First-principles data

We ran rVV10 on the (11-20) face of KPZn in P6_3/mmc (6.1 Å thick) and found that its E_surf is 0.67 J/m2.